compound; space group; case; method; remark; result
orthorhombic RuYSi (010); Pnma, no. 62; 4.3 Å film; r2SCAN; -; "average distance from each atom to its closest neighbor 2.455 angstrom; separation of the film's two opposite outermost atomic planes 2.437 angstrom; shortest interatomic distance d_min 2.301 angstrom"
tetragonal Cu₃Ir (100); P4/nmm, no. 129; 8.0 Å film; r2SCAN; -; "average distance from each atom to its closest neighbor 2.483 angstrom; separation of the film's two opposite outermost atomic planes 7.176 angstrom; shortest interatomic distance d_min 2.425 angstrom"
monoclinic IrBa₃O₆ (010); C2/m, no. 12; 9.0 Å film; r2SCAN; not the ground state; "average distance from each atom to its closest neighbor 2.136 angstrom; shortest interatomic distance d_min 1.860 angstrom"
orthorhombic InCuTe₂ (100); Pmn2₁, no. 31; 8.8 Å film; r2SCAN; -; "average distance from each atom to its closest neighbor 2.602 angstrom; separation of the film's two opposite outermost atomic planes 7.086 angstrom; shortest interatomic distance d_min 2.513 angstrom"
tetragonal ZnNb₄Si (101); P4/mcc, no. 124; 7.8 Å film; r2SCAN; -; "average distance from each atom to its closest neighbor 2.598 angstrom; separation of the film's two opposite outermost atomic planes 6.310 angstrom; shortest interatomic distance d_min 2.551 angstrom"
tetragonal AlCu₂Ni (100); I4̄m2, no. 119; 7.2 Å film; r2SCAN; -; "average distance from each atom to its closest neighbor 2.468 angstrom; separation of the film's two opposite outermost atomic planes 5.459 angstrom; shortest interatomic distance d_min 2.428 angstrom"
hexagonal CuPdLa₂Ge₂ (112̄0); P6̄m2, no. 187; 4.3 Å film; r2SCAN; -; "average distance from each atom to its closest neighbor 2.611 angstrom; separation of the film's two opposite outermost atomic planes 2.528 angstrom; shortest interatomic distance d_min 2.366 angstrom"
Au3Sn3Bi; R-3; (0001) surface, 12.1 Å film; r2SCAN; -; "average distance from each atom to its closest neighbor 2.812 angstrom; separation of the film's two opposite outermost atomic planes 9.537 angstrom; shortest interatomic distance d_min 2.748 angstrom"
orthorhombic perovskite CrScO₃ (001); -; 7.5 Å film; HSE06; not the ground state; "average distance from each atom to its closest neighbor 1.958 angstrom; separation of the film's two opposite outermost atomic planes 6.630 angstrom; shortest interatomic distance d_min 1.908 angstrom"
monoclinic Sn₃Pd₄Mg₂ (001); C2/m, no. 12; 9.1 Å film; r2SCAN; -; "average distance from each atom to its closest neighbor 2.752 angstrom; separation of the film's two opposite outermost atomic planes 7.465 angstrom; shortest interatomic distance d_min 2.701 angstrom"
NbWMo2; Immm; (100) surface, 11.1 Å film; r2SCAN; -; "average distance from each atom to its closest neighbor 2.638 angstrom; separation of the film's two opposite outermost atomic planes 9.712 angstrom; shortest interatomic distance d_min 2.457 angstrom"
tetragonal Al₅TaTi₄ (110); P4/mmm, no. 123; 4.0 Å film; r2SCAN; -; "average distance from each atom to its closest neighbor 2.723 angstrom; separation of the film's two opposite outermost atomic planes 1.980 angstrom; shortest interatomic distance d_min 2.671 angstrom"
orthorhombic AlZn₂Au₂ (010); Cmc2₁, no. 36; 13.7 Å film; PBEsol; -; "average distance from each atom to its closest neighbor 2.596 angstrom; separation of the film's two opposite outermost atomic planes 12.59 angstrom; shortest interatomic distance d_min 2.500 angstrom"
Mo2C; Pnnm; (110) surface, 10.4 Å film; r2SCAN; -; "average distance from each atom to its closest neighbor 2.072 angstrom; separation of the film's two opposite outermost atomic planes 9.479 angstrom; shortest interatomic distance d_min 1.982 angstrom"
orthorhombic Pd₅V (010); Cmmm, no. 65; 5.7 Å film; r2SCAN; -; "average distance from each atom to its closest neighbor 2.690 angstrom; separation of the film's two opposite outermost atomic planes 3.728 angstrom; shortest interatomic distance d_min 2.689 angstrom"
LaSeF; P63/mmc; (11-20) surface, 4.2 Å film; r2SCAN; -; "average distance from each atom to its closest neighbor 2.542 angstrom; separation of the film's two opposite outermost atomic planes 2.696 angstrom; shortest interatomic distance d_min 2.301 angstrom"